Computed values

At the r2SCAN meta-GGA level, tetragonal Re3GeAs6(211) surface (I4/mmm, #139) (remark: on (211), next to Re) shows an energy of H2's fragments side by side in r2SCAN of -1.00 eV. At the r2SCAN meta-GGA level, the (0001) surface of Ba5W4O15 (P-3m1) (remark: on (0001), next to O) shows an energy of H2's fragments side by side in r2SCAN of 2.08 eV. At the r2SCAN meta-GGA level, orthorhombic Ga8Pd3Y3(001) surface (Immm, #71) (remark: on (001), nearest to Ga) shows an energy of H2's fragments side by side in r2SCAN of -0.63 eV. At the r2SCAN meta-GGA level, rhombohedral Nb2Ca7O12(01-12) surface (R32, #155) (remark: on (01−12), next to Ca and O) shows an energy of H2's fragments side by side in r2SCAN of -0.45 eV.